{"formula": "hexagonal zirconium aluminum carbide (Zr₃Al₃C₅)", "sg": "No. 194", "xc": "r2SCAN meta-GGA", "elongation of the Wulff shape": 1, "flatness of the equilibrium crystal shape": 1.12, "percentage of total facet area from the dominant form in the equilibrium morphology [%]": 54, "Wulff-averaged surface energy [J m⁻²]": 2.10, "E_form (5 nm NP) [eV atom⁻¹]": -0.470}
{"formula": "orthorhombic CuYCaBaTeSe₃", "sg": "No. 36", "xc": "r²SCAN+rVV10", "E_f [eV atom⁻¹]": -1.86}
{"formula": "Ca4SnSe2S3", "sg": "P4/nmm", "xc": "r2SCAN meta-GGA", "average volume per atom [Å^3/atom]": 24.7}
{"formula": "trigonal Sc₂HgSe₂S₂", "sg": "No. 164", "xc": "r²SCAN+rVV10", "D_calc [g/cm³]": 4.83, "cohesion energy [eV atom⁻¹]": 4.40}
{"formula": "K4AlSe3", "sg": "C2/m", "xc": "r²SCAN+rVV10", "D_calc [g/cm³]": 2.73, "energy above the lowest-energy combination of other phases [meV per atom]": 78, "cohesion energy [eV atom⁻¹]": 3.18}
{"formula": "PbSnTa2S4", "sg": "P3m1", "xc": "r²SCAN+rVV10", "E_f [eV atom⁻¹]": -0.92}
{"formula": "orthorhombic titanium tantalum oxide (Ti₂₂Ta₂O₄₉)", "sg": "No. 25", "xc": "r²SCAN+U", "net magnetic moment μ [Bohr magnetons per atom]": 0.00}
{"formula": "cubic Mo₃In intermetallic", "sg": "No. 223", "xc": "r2SCAN meta-GGA", "E_f [eV atom⁻¹]": 0.14}
{"formula": "orthorhombic AlMg₃Sb₂P", "sg": "No. 20", "xc": "r²SCAN+rVV10", "D_calc [g/cm³]": 3.38, "energy above the lowest-energy combination of other phases [meV per atom]": 131, "cohesion energy [eV atom⁻¹]": 3.05}
{"formula": "rhombohedral tantalum nitride (Ta₃N₂)", "sg": "No. 167", "xc": "r2SCAN meta-GGA", "modulus of rigidity [GPa]": 138, "E [GPa]": 362}
{"formula": "rhombohedral rubidium scandium telluride (RbScTe₂)", "sg": "No. 166", "case": "elements: metals", "xc": "r²SCAN+rVV10", "ΔE for the lowest-energy site swap of two unlike atoms [eV]": 3.71}
{"formula": "orthorhombic tungsten aluminum germanide (WAlGe)", "sg": "No. 43", "xc": "r2SCAN meta-GGA", "remark": "with spin-orbit coupling", "energy above the lowest-energy combination of other phases [meV per atom]": 45}
{"formula": "hexagonal lithium titanium boride (Li₃Ti₈B₁₈)", "sg": "No. 187", "xc": "r²SCAN+rVV10", "average volume per atom [Å^3/atom]": 9.3}
{"formula": "monoclinic Al₅LiSb₄Te₂", "sg": "No. 5", "xc": "r2SCAN meta-GGA", "incompressibility [GPa]": 46}
{"formula": "orthorhombic IrRu₃Pt₂MgLiO₁₆", "sg": "No. 44", "xc": "r2SCAN meta-GGA", "D_calc [g/cm³]": 7.71, "cohesion energy [eV atom⁻¹]": 4.72}
{"formula": "orthorhombic Zn₄PS₂Br(1 1 0)", "sg": "No. 31", "xc": "r2SCAN meta-GGA", "VBM depth below vacuum [eV]": 5.95}
{"formula": "monoclinic calcium silver tantalum oxide (Ca₂AgTaO₆)", "sg": "No. 11", "xc": "HSE06 hybrid DFT", "computed Eg^dir [eV]": 1.87, "computed band-gap energy (incl. SOC) [eV]": 1.67}
{"formula": "cubic scandium cobalt boride (ScCo₃B)", "sg": "No. 221", "xc": "r2SCAN meta-GGA", "remark": "the magnetic order is undecided", "net magnetic moment μ [Bohr magnetons per atom]": 0.07}
{"formula": "triclinic chromium cobalt iridium arsenide (CrCo₆IrAs₂₄)", "sg": "No. 2", "xc": "r2SCAN meta-GGA", "remark": "the magnetic order is undecided", "largest site-resolved magnetic moment [μB]": 2.59, "volume magnetization μ0M [T]": 0.00, "magnitude of the spin polarization at the Fermi level [%]": 0.00, "ferromagnetic stabilization energy relative to the lowest competing magnetic order [meV per magnetic atom]": -3}
{"formula": "rhombohedral scandium hafnium nitride (Sc₂Hf₃N₆)", "sg": "No. 166", "xc": "r²SCAN+rVV10", "average volume per atom [Å^3/atom]": 11.4}
{"formula": "tetragonal niobium copper silicide (NbCuSi)", "sg": "No. 129", "xc": "r2SCAN meta-GGA", "D_calc [g/cm³]": 7.33, "energy above the lowest-energy combination of other phases [meV per atom]": -31, "cohesion energy [eV atom⁻¹]": 5.52, "density of states at the Fermi level [per eV per atom]": 0.15}
{"formula": "Cu4Ga4Si7P12S4", "sg": "P-4", "xc": "HSE06 hybrid DFT", "E_f [eV atom⁻¹]": -0.42}
{"formula": "Y11AgNb3ReO28", "sg": "P1", "xc": "DD-r²SCANH with spin-orbit coupling", "computed E_gap [eV]": 2.43}
{"formula": "hexagonal magnesium gallium nitride (MgGa₂N₂)", "sg": "No. 194", "xc": "r2SCAN meta-GGA", "incompressibility [GPa]": 151}
{"formula": "Sr2ThSi4O12", "sg": "P4/nbm", "xc": "DFT (PBEsol)", "E_f [eV atom⁻¹]": -3.12}
{"formula": "orthorhombic Ta₂MnAg₃Cs₆Te₁₂", "sg": "No. 70", "xc": "HSE06 hybrid DFT", "computed band-gap energy (incl. SOC) [eV]": 0.47}
{"formula": "hexagonal sodium uranium hafnium phosphide (NaU₂Hf₄P₇)", "sg": "No. 187", "xc": "r2SCAN meta-GGA", "incompressibility [GPa]": 88}
{"formula": "tetragonal ZrW₃Zn intermetallic", "sg": "No. 99", "xc": "r2SCAN meta-GGA", "average volume per atom [Å^3/atom]": 16.8}
{"formula": "Ag6(TeO6)(O2)", "sg": "R-3", "case": "neutral O vacancy", "xc": "r2SCAN meta-GGA", "M_tot(with vacancy) − M_tot(pristine) [μB]": 0.03}
{"formula": "tetragonal VTaRbCsN₄", "sg": "No. 82", "xc": "r2SCAN meta-GGA", "net magnetic moment μ [Bohr magnetons per atom]": 0.00}
{"formula": "orthorhombic La₂Os intermetallic", "sg": "No. 62", "case": "(0 0 1)-oriented surface", "xc": "r2SCAN meta-GGA", "remark": "on (001), C next to La, H to La and Os", "CH₄ dissociation barrier starting from the gas-phase molecule at the r2SCAN level [eV]": 0.66, "r2SCAN activation energy for dissociation of adsorbed CH₄ [eV]": 0.78, "r2SCAN TS energy for CH₄ dissociation relative to the gas-phase molecule and clean surface [eV]": 0.66, "CH₄ dissociated-state energy with the fragments next to each other (r2SCAN meta-GGA) [eV]": -0.60}
{"formula": "hexagonal scandium tantalum lead boride (Sc₃Ta₂Pb₂B₈)", "sg": "No. 187", "xc": "r2SCAN meta-GGA", "Wulff-averaged surface energy [J m⁻²]": 0.84, "percentage of total facet area from the dominant form in the equilibrium morphology [%]": 73, "flatness of the equilibrium crystal shape": 4.93, "elongation of the Wulff shape": 1, "sphericity of the Wulff shape": 0.61, "E_form (5 nm NP) [eV atom⁻¹]": -0.620}